Simulation summary

DFT-PBE gives sphalerite-type cadmium telluride a computed band gap of 0.79 eV. As measured, it has a band gap of 1.5 eV (zinc blende).